First-principles data

1. SrMg24Zn3Ni4O32 (space group I4/mmm): r2SCAN+U ρ$_{calc}$ 4.36 g/cc, signed distance to the hull of all other phases (positive above) 49 meV per atom
2. Rb4Zn3F10 (space group I4/mmm): r2SCAN+rVV10 ρ$_{calc}$ 4.83 g/cc, signed distance to the hull of all other phases (positive above) 0 meV per atom, cohesive energy E$_{c}$ 3.89 eV per atom
3. B$_{2}$C$_{2}$Ca (space group I4/mcm, tetragonal): r2SCAN ΔE$_{f}$ -0.43 eV per atom
4. CaIn$_{3}$Nd$_{5}$ (space group P-62m, hexagonal): r2SCAN ρ$_{calc}$ 6.58 g/cc, signed distance to the hull of all other phases (positive above) -3 meV per atom, Fermi-level density of states 0.39 per eV per atom
5. GeNiTa (space group Pnma, orthorhombic): r2SCAN RMS Fermi velocity v$_{F}$,rms 3.22 10⁵ m/s, plasma frequency along the a axis 3.38 eV, ω$_{p}$,b 2.60 eV, unscreened plasma frequency along c 2.63 eV
6. Cu$_{2}$Hf$_{2}$In (space group P4$_{2}$/mnm, tetragonal): r2SCAN+rVV10 ΔE$_{f}$ -0.29 eV per atom
7. AgCoSc$_{2}$Sn$_{2}$ (space group P3m1, trigonal): r2SCAN+rVV10 ρ$_{calc}$ 6.92 g/cc, signed distance to the hull of all other phases (positive above) 41 meV per atom, cohesive energy E$_{c}$ 4.39 eV per atom, Fermi-level density of states 0.52 per eV per atom
8. RbC8 (space group Fddd): r2SCAN ΔE$_{f}$ -0.06 eV per atom; vs observed: formation enthalpy -11.6 kcal/mol, or -0.0559 eV/atom (298 K)
9. AlAu$_{6}$Mg$_{8}$ (space group Pm-3m, cubic): r2SCAN bulk modulus B$_{0}$ 82 GPa
10. AlCdSSb (space group Pca2$_{1}$, orthorhombic): r2SCAN ρ$_{calc}$ 4.50 g/cc, signed distance to the hull of all other phases (positive above) 31 meV per atom, cohesive energy E$_{c}$ 3.11 eV per atom
11. N$_{2}$V$_{3}$ (space group R-3c, rhombohedral), neutral N monovacancy: r2SCAN M$_{tot}$(with vacancy) − M$_{tot}$(pristine) 0.00 μB
12. Co$_{4}$Ga$_{13}$ (space group C2/m, monoclinic), (20-1) facet, no spin: r2SCAN specific surface energy 0.77 J/m2